crystal, space group, theory, remark, energy of mixing from ZrNiBi and ZrCoBi in the F-43m structure [meV/atom]
tetragonal Zr2CoNiBi2, "P-4m2, No. 115", HISS, doubtful, -4.384